## SiO₂(101) surface (α-cristobalite) bearing 4.9 OH/nm² as single silanols, reaction O-Sb(OEt)2* + Sb(SiMe3)3 → O-Sb(OEt)(Sb(SiMe3)2)* + SiMe3(OEt) (ligand swap with a co-reactant; following O-H* + Sb(OEt)3 → O-Sb(OEt)2* + EtOH; the grafted Sb is bonded to one O of the surface), 1.63 nm² cell
r2SCAN+rVV10 results
remark: not checked against measurements
activation barrier (from the adsorbed state): 1.25 eV
transition-state energy (relative to the separated reactants): 0.36 eV
reverse barrier (from the adsorbed products): 0.95 eV

## Ge(111), with one H on each top Ge atom, etch step (*Ge)2GeF2 → the surface without it + GeF2(g) (GeF2 leaving; once the site has reacted with 1 HF), 1.25 nm² cell
RPBE//r2SCAN+rVV10 results
remark: r2SCAN+rVV10 missed its lab check on barriers; the saddle covers only part of the step; the saddle may be that of another motion
activation barrier: 0.77 eV
overall barrier (largest rise from any state to a later one, desorption included): 0.77 eV

## amorphous Ta2O5 with 4.7 OH per nm², reaction O-AlMe2* + H2O → O-AlMe(OH)* + CH4 (co-reactant's ligand exchange; following O-H* + AlMe3 → O-AlMe2* + CH4; the grafted Al is bonded to one O and one OH of the surface), 1.27 nm² cell
r2SCAN+rVV10 results
remark: this method missed its lab check on barriers; a lower path may exist; one patch of a glass that a learned potential made
activation barrier (from the adsorbed state): 1.04 eV
transition-state energy (relative to the separated reactants): 0.01 eV
reverse barrier (from an intermediate): 1.74 eV

## β-Si₃N₄(0001) with 6.0 surface NH₂ and 6.0 surface NH species per square nanometre, reaction N-H* + Sb(OEt)3 → N-Sb(OEt)2* + EtOH (first ligand exchange), 1.50 nm² cell
ωB97M-V//r2SCAN+rVV10 with a CCSD(T) cluster correction results
remark: r2SCAN+rVV10 missed its lab check on barriers
activation barrier (from the adsorbed state): 0.96 eV
transition-state energy (relative to the separated reactants): -0.09 eV
reverse barrier (from the adsorbed products): 0.87 eV
overall barrier (largest rise from any state to a later one, desorption included): 0.96 eV

## Si(111) with one Cl on each top Si atom, etch step (*Si)2SiCl2 → the surface without it + SiCl2(g) (SiCl2 leaving; once the site has reacted with 1 Cl2), 1.15 nm² cell
rev-vdW-DF2//r2SCAN+rVV10 results
remark: r2SCAN+rVV10 missed its lab check on barriers; a structure isn't fully relaxed; an adsorbed atom starts beneath the surface; includes the strain of a crowded layer; its electronic state is in doubt
activation barrier: 0.78 eV

## bare wurtzite ZnO(10-10), reaction H2O → OH* + H* (dissociative adsorption), 1.34 nm² cell
RPBE//r2SCAN+rVV10 results
remark: r2SCAN+rVV10 missed its lab check on barriers; a higher saddle may lie on the way; a lower path may exist
activation barrier (from the adsorbed state): 0.51 eV
transition-state energy (relative to the separated reactants): -0.22 eV
reverse barrier: 0.63 eV

## hydroxylated rutile SnO2(110), with 4.7 terminal OH and 4.7 bridging OH per nm², reaction O-SnI3* + H2O → O-SnI2(OH)* + HI (co-reactant's ligand exchange; following O-H* + SnI4 → O-SnI3* + HI; the grafted Sn is bonded to one O and one OH of the surface), 1.29 nm² cell
rev-vdW-DF2//r2SCAN+rVV10 results
remark: r2SCAN+rVV10 missed its lab check on barriers; sensitive to the slab's thickness; the saddle may be that of another motion
activation barrier (from the adsorbed state): 1.16 eV
transition-state energy (relative to the separated reactants): 0.55 eV
reverse barrier (from the adsorbed products): 0.02 eV
overall barrier (largest rise from any state to a later one, desorption included): 1.43 eV

## six-coordinate site of α-AlF₃(011̄2), ligand transfer F* + Ga(CH3)3 → CH3* + GaF(CH3)2, which hands CH3 to a top Al atom (originally bonded to 6 F), 1.92 nm² cell
HSE06-D3(BJ)//r2SCAN+rVV10 results
remark: r2SCAN+rVV10 missed its lab check on barriers; a higher saddle may lie on the way; the barrier may be largely the molecule's release from another site; the saddle may be that of another motion
activation barrier (from the adsorbed state): 1.40 eV
transition-state energy (relative to the separated reactants): 0.05 eV
reverse barrier (from the adsorbed products): 1.54 eV